Computed values

compound & case & theory & remark & result \\
\hline
amorphous In-Ga-Zn oxide (In:Ga:Zn = 1:1:2) & Ga atom (neighbours O at 1.80, 1.82 and 1.86 Å; H at 1.68 Å; nearest metal Zn at 2.88 Å; 1.68 Å from the defect) at an O vacancy holding one H (charge +1; as H on metal; the missing O was bonded to 1 In, 1 Ga and 2 Zn; nearest metals Zn at 1.9 Å, Ga at 1.9 Å, In at 2.2 Å, Zn at 2.4 Å and In at 3.4 Å) & DFT-r2SCAN & not checked against measurements; a learned potential made the glass; without the cell's charged background, about 0.2 eV higher per unit of positive charge; with the core hole its sign may differ & initial-state contribution to the Ga 1s binding energy shift from the average over Ga atoms in the defect-free film 0.23 eV; initial-state Ga 1s core-level shift (CLS) from the same atom's binding energy in the pristine structure 0.42 eV \\
amorphous InGaZnO4 (cooled at 270 K/ps) & Ga atom (bonded to 4 O; 3.86 Å from the defect) at interstitial H (charge -1; as H on metal; nearest metals Ga at 1.6 Å, Zn at 3.0 Å, In at 3.0 Å, Zn at 3.1 Å and Ga at 3.2 Å) & DFT-r2SCAN & not checked against measurements; a learned potential made the glass; usually not the lowest form at this charge; includes a lasting rearrangement of the glass; without the cell's charged background, about 0.2 eV higher per unit of positive charge; with the core hole its sign may differ & initial-state contribution to the Ga 1s binding energy shift from the average over Ga atoms in the defect-free film 0.23 eV; initial-state Ga 1s core-level shift (CLS) from the same atom's binding energy in the pristine structure 0.04 eV \\
Ga$_{2}$O$_{3}$ in the amorphous state & Ga atom (bonded to 5 O; to 4 O without the defect; 3.32 Å from the defect) at an O vacancy (charge 0; the missing O was bonded to 3 Ga; nearest metals Ga at 1.5 Å, Ga at 1.6 Å, Ga at 2.5 Å, Ga at 3.3 Å and Ga at 3.3 Å) & DFT-r2SCAN & not checked against measurements; a learned potential made the glass; with the core hole its sign may differ & initial-state contribution to the Ga 1s binding energy shift from the average over Ga atoms in the defect-free film -0.09 eV; initial-state Ga 1s core-level shift (CLS) from the same atom's binding energy in the pristine structure -0.04 eV \\
amorphous indium gallium zinc oxide with an atomic ratio of In:Ga:Zn = 1:3:2 & Ga atom (bonded to 4 O; 3.79 Å from the defect) at an O vacancy holding two H (charge +2; as one H on metal and a hydroxyl; the missing O was bonded to 2 Ga and 1 Zn; nearest metals Ga at 1.9 Å, Ga at 2.0 Å, Zn at 2.9 Å, Ga at 3.3 Å and Ga at 3.3 Å) & DFT-r2SCAN & not checked against measurements; a learned potential made the glass; without the cell's charged background, about 0.2 eV higher per unit of positive charge; with the core hole its sign may differ & initial-state contribution to the Ga 1s binding energy shift from the average over Ga atoms in the defect-free film 0.32 eV; initial-state Ga 1s core-level shift (CLS) from the same atom's binding energy in the pristine structure 0.16 eV \\
a-In-Ga-O (cation ratio In:Ga = 1:1) & Ga atom (with a share of the trapped electrons; neighbours O at 1.88, 1.91 and 1.95 Å; nearest metal Ga at 2.56 Å; 1.7 Å from the defect) at an O vacancy (charge 0; the missing O was bonded to 1 In and 2 Ga; nearest metals Ga at 1.7 Å, Ga at 1.7 Å, In at 2.5 Å, In at 2.9 Å and Ga at 3.2 Å) & DFT-r2SCAN & not checked against measurements; a learned potential made the glass; with the core hole its sign may differ & initial-state contribution to the Ga 1s binding energy shift from the average over Ga atoms in the defect-free film -0.08 eV; initial-state Ga 1s core-level shift (CLS) from the same atom's binding energy in the pristine structure 0.11 eV \\
amorphous indium gallium zinc oxide with an atomic ratio of In:Ga:Zn = 2:3:1 & Ga atom (bonded to 4 O; 2.61 Å from the defect) at interstitial H (charge +1; as a hydroxyl; nearest metals Ga at 2.4 Å, In at 2.4 Å, Zn at 2.5 Å, Ga at 2.6 Å and Ga at 2.9 Å) & DFT-r2SCAN & not checked against measurements; a learned potential made the glass; without the cell's charged background, about 0.2 eV higher per unit of positive charge; with the core hole its sign may differ & initial-state contribution to the Ga 1s binding energy shift from the average over Ga atoms in the defect-free film 0.09 eV; initial-state Ga 1s core-level shift (CLS) from the same atom's binding energy in the pristine structure 0.07 eV \\
amorphous Ga-Zn oxide (Ga:Zn = 1:5) & Ga atom (bonded to 4 O; 2.28 Å from the defect) at interstitial H (charge -1; as a hydroxyl; nearest metals Zn at 2.2 Å, Ga at 2.3 Å, Zn at 2.5 Å, Zn at 2.6 Å and Zn at 2.7 Å) & DFT-r2SCAN & not checked against measurements; a learned potential made the glass; metals trap two of the electrons, and in HSE06 such forms are almost never as stable as charge +1; includes a lasting rearrangement of the glass; without the cell's charged background, about 0.2 eV higher per unit of positive charge; with the core hole its sign may differ & initial-state contribution to the Ga 1s binding energy shift from the average over Ga atoms in the defect-free film 0.22 eV; initial-state Ga 1s core-level shift (CLS) from the same atom's binding energy in the pristine structure -0.10 eV \\
amorphous indium gallium zinc oxide with an atomic ratio of In:Ga:Zn = 1:3:6 & Ga atom (bonded to 4 O; 3.65 Å from the defect) at interstitial H (charge -1; as a hydroxyl; nearest metals Ga at 2.4 Å, Zn at 2.6 Å, In at 2.7 Å, In at 2.7 Å and Zn at 3.0 Å) & DFT-r2SCAN & not checked against measurements; a learned potential made the glass; metals trap two of the electrons, and in HSE06 such forms are almost never as stable as charge +1; without the cell's charged background, about 0.2 eV higher per unit of positive charge; with the core hole its sign may differ & initial-state contribution to the Ga 1s binding energy shift from the average over Ga atoms in the defect-free film -0.06 eV; initial-state Ga 1s core-level shift (CLS) from the same atom's binding energy in the pristine structure 0.03 eV \\
amorphous indium gallium zinc oxide with an atomic ratio of In:Ga:Zn = 5:1:3 & Ga atom (bonded to 4 O; 2.73 Å from the defect) at an O vacancy holding two H (charge 0; as two H on metals; the missing O was bonded to 2 In and 1 Zn; nearest metals In at 2.1 Å, In at 2.1 Å, Zn at 2.2 Å, In at 3.2 Å and Zn at 3.2 Å) & DFT-r2SCAN & not checked against measurements; a learned potential made the glass; with the core hole its sign may differ & initial-state contribution to the Ga 1s binding energy shift from the average over Ga atoms in the defect-free film -0.04 eV; initial-state Ga 1s core-level shift (CLS) from the same atom's binding energy in the pristine structure 0.14 eV \\
a-In-Ga-O (cation ratio In:Ga = 1:5) & Ga atom (neighbours O at 1.80, 1.83, 1.85 and 1.86 Å; nearest metal Ga at 2.80 Å; 2.16 Å from the defect) at an O vacancy (charge +2; the missing O was bonded to 4 Ga; nearest metals Ga at 2.2 Å, Ga at 2.2 Å, Ga at 2.5 Å, Ga at 2.7 Å and Ga at 3.5 Å) & DFT-r2SCAN & not checked against measurements; a learned potential made the glass; without the cell's charged background, about 0.2 eV higher per unit of positive charge; with the core hole its sign may differ & initial-state contribution to the Ga 1s binding energy shift from the average over Ga atoms in the defect-free film 0.04 eV; initial-state Ga 1s core-level shift (CLS) from the same atom's binding energy in the pristine structure 0.54 eV \\
a-Ga-Zn-O (cation ratio Ga:Zn = 2:1) & Ga atom (bonded to 4 O; 3.07 Å from the defect) at interstitial H (charge -1; as a hydroxyl; nearest metals Ga at 2.5 Å, Ga at 2.5 Å, Zn at 2.6 Å, Zn at 2.7 Å and Ga at 3.1 Å) & DFT-r2SCAN & not checked against measurements; a learned potential made the glass; metals trap two of the electrons, and in HSE06 such forms are almost never as stable as charge +1; includes a lasting rearrangement of the glass; without the cell's charged background, about 0.2 eV higher per unit of positive charge; with the core hole its sign may differ & initial-state contribution to the Ga 1s binding energy shift from the average over Ga atoms in the defect-free film 0.24 eV; initial-state Ga 1s core-level shift (CLS) from the same atom's binding energy in the pristine structure 0.04 eV \\
a-Ga-Zn-O (cation ratio Ga:Zn = 5:1) & Ga atom (bonded to 4 O; 3.76 Å from the defect) at interstitial H (charge -1; as a hydroxyl; nearest metals Ga at 2.5 Å, Ga at 2.6 Å, Ga at 2.6 Å, Ga at 2.7 Å and Ga at 2.8 Å) & DFT-r2SCAN & not checked against measurements; a learned potential made the glass; metals trap two of the electrons, and in HSE06 such forms are almost never as stable as charge +1; without the cell's charged background, about 0.2 eV higher per unit of positive charge; with the core hole its sign may differ & initial-state contribution to the Ga 1s binding energy shift from the average over Ga atoms in the defect-free film -0.26 eV; initial-state Ga 1s core-level shift (CLS) from the same atom's binding energy in the pristine structure 0.18 eV \\
amorphous indium gallium zinc oxide with an atomic ratio of In:Ga:Zn = 1:4:1 & Ga atom (bonded to 4 O; 3.83 Å from the defect) at interstitial H (charge +1; as a hydroxyl; nearest metals Ga at 2.5 Å, Ga at 2.5 Å, Ga at 2.7 Å, Ga at 2.7 Å and Ga at 2.8 Å) & DFT-r2SCAN & not checked against measurements; a learned potential made the glass; without the cell's charged background, about 0.2 eV higher per unit of positive charge; with the core hole its sign may differ & initial-state contribution to the Ga 1s binding energy shift from the average over Ga atoms in the defect-free film 0.16 eV; initial-state Ga 1s core-level shift (CLS) from the same atom's binding energy in the pristine structure -0.02 eV \\
amorphous indium gallium zinc oxide with an atomic ratio of In:Ga:Zn = 1:2:1 & Ga atom (neighbours O at 1.82, 1.86, 1.89, 2.02 and 2.14 Å; nearest metal Zn at 3.01 Å), defect-free quenched configuration #3 & DFT-r2SCAN & not checked against measurements; a learned potential made the glass & initial-state contribution to the Ga 1s binding energy shift from the average over Ga atoms in the defect-free film 0.32 eV \\
a-In-Ga-O (cation ratio In:Ga = 3:1) & Ga atom (bonded to 4 O; 2.95 Å from the defect) at interstitial H (charge +1; as a hydroxyl; nearest metals Ga at 2.5 Å, In at 2.7 Å, Ga at 2.9 Å, Ga at 3.2 Å and In at 3.2 Å) & DFT-r2SCAN & not checked against measurements; a learned potential made the glass; without the cell's charged background, about 0.2 eV higher per unit of positive charge; with the core hole its sign may differ & initial-state contribution to the Ga 1s binding energy shift from the average over Ga atoms in the defect-free film -0.12 eV; initial-state Ga 1s core-level shift (CLS) from the same atom's binding energy in the pristine structure 0.12 eV \\